Simulation summary

Within DD-PBE0 on HSE06 geometries, Mn on the Si site (MnSi) in 3C-silicon carbide (3C polytype, charge -2, spin 5/2, about Td symmetry, nucleus: Si with 4 C at 1.82 to 1.90 Å, 3.08 Å from the atom with the most spin, mean of 12 alike) (remark: the isotropic part lacks core polarization) is found to have a Fermi-contact hyperfine coupling a for silicon-29 of -5.26 MHz and a ²⁹Si dipolar hyperfine coupling T (A∥ = a_iso + 2T) of -0.38 MHz.